Crystal & System & Theory & Remark & Result \\
\hline
zinc-blende gallium phosphide & Sb at the Ga position (Sb$_\text{Ga}$), charge +2, atom: Ga with 4 P at 2.35 to 2.41 Å, 3.9 Å from the defect & PBEsol ΔSCF on r2SCAN geometries & such values missed their lab check, which had only other elements; one k-point can split like atoms by about 0.3 eV & Ga 2p BE shift vs. pristine crystal 0.61 eV \\
bilayer model 2 of a-SiO$_{2}$ on top of a-InGaZnO$_{4}$ & Ga atom (bonded to 4 O at 1.75 to 1.94 Å; 3.3 Å from the defect's centre; 4.8 Å into the amorphous InGaZnO4 from the interface) at an O vacancy with added H (charge +3; 2.4 Å into the amorphous InGaZnO4 from the interface) in a stack & HSE06 ΔSCF & atoms' shifts narrowly missed their lab check; one small model of the interface; includes a wider rearrangement of the stack; an unsure alignment; atoms move off their sites; the passivant doesn't stay bonded at the defect & defect-induced shift in the Ga 2p binding energy of the same atom 0.79 eV \\
sapphire (alumina) & Y-Ga pair (Y$_\text{Al}$–Ga$_\text{Al}$), charge 0, atom: Ga with 6 O at 1.92 to 2.04 Å, part of the defect & HSE06 ΔSCF on r2SCAN geometries & such values missed their lab check, which had only other elements & Ga 2p core-level shift with respect to Ga_Al in the 0 charge state -0.15 eV \\
amorphous InGaO_x (In/Ga = 1/1) & Ga atom (neighbours O at 1.81, 1.83, 1.85 and 1.87 Å; nearest metal Ga at 2.95 Å; 2.35 Å from the defect) at interstitial H (charge +1; as a hydroxyl; nearest metals Ga at 2.3 Å, Ga at 2.4 Å, Ga at 2.7 Å, Ga at 2.8 Å and In at 2.9 Å) & HSE06 ΔSCF on r2SCAN geometries & not checked against measurements; a learned potential made the glass; without the cell's charged background, about 0.2 eV higher per unit of positive charge & Ga 2p core-level binding energy shift relative to the Ga average in the defect-free film 0.76 eV \\